DFT results

Calculations on Ga2AlPAs2 (P3m1) ((11-20) plane strained biaxially by -0.75%) with PBEsol yield a calculated E_g of 1.05 eV.